Calculated properties

rhombohedral BiOsBa2O6 (R-3, #148), +1.5% [1-100] uniaxial strain by SOGGA (remark: not the ground state) -> net spin moment 0.30 μB per atom
tetragonal GaCo2Mg3 (P4/mmm, #123) by HSE03 (remark: doubtful: it relaxed to a cell whose proportions differ from the given one's by over 8%) -> net spin moment 0.60 μB per atom
monoclinic CrGa2N3 (C2/m, #12) by PBE0 -> net spin moment 0.00 μB per atom
orthorhombic Al3Co6CrV2 (Immm, #71) by r2SCAN+rVV10 -> net spin moment 0.58 μB per atom
trigonal AgCo2Ru (P3m1, #156), P = 9 GPa by PBEsol -> net spin moment 0.70 μB per atom
monoclinic Co6VMnSi4 (C2/m, #12) by PBEsol -> net spin moment 0.78 μB per atom
hexagonal Au2TiMgSi2 (P-6m2, #187) by r2SCAN-L -> net spin moment 0.04 μB per atom
tetragonal Ir2Ti2Eu (I4/mmm, #139), at the lattice parameters of CaTi2Ir2 by r2SCAN+SOC -> net spin moment 1.46 μB per atom
tetragonal MnLaBaO4 (I4mm, #107) by PBEsol+SOC -> net spin moment 0.57 μB per atom
tetragonal Be3Fe (P4/mmm, #123) by rVV10 (remark: not the ground state) -> net spin moment 0.00 μB per atom
Co5Ni (P4/mmm) by PBEsol+SOC -> net spin moment 1.44 μB per atom
rhombohedral NiCu2Ir2 (R-3m, #166) by r2SCAN -> net spin moment 0.11 μB per atom